When orthorhombic Ba2 Bi1 In13 Te2 in Cmcm, no. 63 (wavelength: 633, thickness: 10) is calculated with r2SCAN+rVV10, the b* value is 2, the chroma is 3, the planar-surface αs is 17 %, the visible light transmittance of a film 10 nm thick is 25 %, the hyperbolic bandwidth is 0.17 eV and the reflectance contrast between polarisations at 633 nm is 10 points.
We ran DFT-PBEsol on tetragonal Hf1 Pd1 Rh2 in P4/mmm, no. 123 (wavelength: 633, thickness: 10) and found that its b* value is -11, its chroma is 11, its planar-surface αs is 42 %, its visible light transmittance of a film 10 nm thick is 23 %, its hyperbolic bandwidth is 0.00 eV and its reflectance contrast between polarisations at 633 nm is 0 points.
We ran DFT-PBEsol on cubic Al3 Au2 Ga1 in Pn-3m, no. 224 (wavelength: 633, thickness: 10) and found that its b* value is -14, its chroma is 15, its planar-surface αs is 31 %, its visible light transmittance of a film 10 nm thick is 28 %, its hyperbolic bandwidth is 0.00 eV and its reflectance contrast between polarisations at 633 nm is 0 points.
We ran DFT-PBEsol on cubic Na1 O3 Tc1 in Pm-3m, no. 221 (wavelength: 633, thickness: 20) and found that its b* value is 11, its chroma is 70, its planar-surface αs is 32 %, its light transmittance τv for a 20-nm-thick layer is 88 % and its hyperbolic bandwidth is 0.00 eV.
When hexagonal B3 C3 Ca1 in P-62m, no. 189 (wavelength: 532, thickness: 10) is calculated with DFT-PBEsol, the b* value is -8, the chroma is 17, the planar-surface αs is 53 %, the visible light transmittance of a film 10 nm thick is 59 %, the hyperbolic bandwidth is 1.47 eV and the reflectance contrast between polarisations at 532 nm is 20 points.
When tetragonal Ba1 Sb8 Zn1 in P4/nmm, no. 129 (wavelength: 633, thickness: 10) is calculated with DFT-PBEsol, the b* value is 10, the chroma is 10, the planar-surface αs is 16 %, the visible light transmittance of a film 10 nm thick is 30 %, the hyperbolic bandwidth is 0.48 eV and the reflectance contrast between polarisations at 633 nm is 4 points.
We ran DFT-PBEsol on tetragonal Ba2 Nb1 O4 in I4/mmm, no. 139 (wavelength: 633, thickness: 10) and found that its b* value is -12, its chroma is 13, its planar-surface αs is 68 %, its visible light transmittance of a film 10 nm thick is 95 %, its hyperbolic bandwidth is 0.41 eV and its reflectance contrast between polarisations at 633 nm is 10 points.
We ran DFT-PBEsol on tetragonal Mg7 P1 Sr1 in I4mm, no. 107 (wavelength: 532, thickness: 10) and found that its b* value is 1, its chroma is 2, its planar-surface αs is 25 %, its visible light transmittance of a film 10 nm thick is 25 %, its hyperbolic bandwidth is 0.00 eV and its reflectance contrast between polarisations at 532 nm is 11 points.
We ran DFT-PBEsol on SrPd2Si2 in I4/mmm (wavelength: 800, thickness: 10) and found that its b* value is 25, its chroma is 25, its planar-surface αs is 37 %, its visible light transmittance of a film 10 nm thick is 51 %, its hyperbolic bandwidth is 0.00 eV and its reflectance contrast between polarisations at 800 nm is 14 points.
When orthorhombic Ga4 Lu1 Ni1 in Cmcm, no. 63 (wavelength: 633, thickness: 10) is calculated with DFT-PBEsol, the b* value is 2, the chroma is 2, the planar-surface αs is 34 %, the visible light transmittance of a film 10 nm thick is 14 %, the hyperbolic bandwidth is 0.00 eV and the reflectance contrast between polarisations at 633 nm is 6 points.
When tetragonal B4 Ir2 Nd1 Ru2 in P-4, no. 81 (wavelength: 633, thickness: 10) is calculated with r2SCAN+rVV10, the b* value is 1, the chroma is 1, the planar-surface αs is 49 %, the visible light transmittance of a film 10 nm thick is 21 %, the hyperbolic bandwidth is 0.07 eV and the reflectance contrast between polarisations at 633 nm is 3 points.
When cubic Pd1 Pt1 Y2 in Fm-3m, no. 225 (wavelength: 633, thickness: 10) is calculated with DFT-PBEsol, the b* value is 13, the chroma is 14, the planar-surface αs is 41 %, the visible light transmittance of a film 10 nm thick is 42 %, the hyperbolic bandwidth is 0.00 eV and the reflectance contrast between polarisations at 633 nm is 0 points.